Calculated properties

regular O site near the interface between amorphous In3GaZn2O8 and amorphous HfO2 on top of it, 3.9 Å into the amorphous In3GaZn2O8 from interface 2, total charge +1, reaction: O-H → H on another O, sought towards the channel's middle by r2SCAN (remark: one path at one site in one model; not checked against measurements) → forward barrier 0.18 eV
oxygen vacancy near the a-HfO2/a-InGa3Zn2O8 interface, 2.5 Å into the amorphous InGa3Zn2O8 from interface 1, total charge +2, reaction: H in the O vacancy + H on a nearby anion → the vacancy + H2 by r2SCAN (remark: one path at one site in one model; not checked against measurements) → forward barrier 0.51 eV, reverse barrier 0.12 eV, reaction energy (final less initial state) 0.39 eV